{"compound": "Bi4AuPd", "space_group": "P2_1/c", "method": "r²SCAN+rVV10", "resistivity times mean free path along worst axis [×10⁻¹⁶ Ω m²]": 16.9}
{"compound": "Ir4Co2Fe3", "space_group": "C2/m", "method": "DFT (r2SCAN)", "resistivity times mean free path along worst axis [×10⁻¹⁶ Ω m²]": 23.8}